Q: What does HSE12s give for MgAg2SnTeSe3 (Cm) (remark: doubtful: it includes the strain energy of another functional's geometry)?
A: The energy of mixing from MgAg2SnTe4 and MgAg2SnSe4 in the I-42m structure is 6.678 meV/atom.

Task: estimate the DFT-LDA result for MgAg2SnTe2Se2 (Fmm2) (remark: doubtful: it includes the strain energy of another functional's geometry).
Answer: energy of mixing from MgAg2SnTe4 and MgAg2SnSe4 in the I-42m structure 10.20 meV/atom